Simulation summary

OFR2 run on Rh3Te8 (space group R-3, #148), phosphorus-on-tellurium substitution (PTe) (4-fold site), 1 in 24 finished: electronic density of states near the Fermi level (within about 0.4 eV) = 0.294 states/eV per atom
HSE run on In2Al4N3P3 (space group Cm, #8), selenium-on-phosphorus substitution (SeP) (next to 2 Al and 2 In), 8.33% Se finished: electronic density of states near the Fermi level (within about 0.4 eV) = 0.052 states/eV per atom
HSE run on Tl2ZnI4 (space group P2_1, #4), neutral thallium vacancy defect (VTl) (site 1 of 2), 28-atom cell finished: calculated widest band gap in the vicinity of the Fermi level = 3.744 eV, calculated gap between the highest occupied and lowest unoccupied levels = 0.000 eV
MACE-MPA-0 (machine-learned potential) run on Li3Ba3SbBi2 (space group P-62m, #189) finished: compression modulus = 25 GPa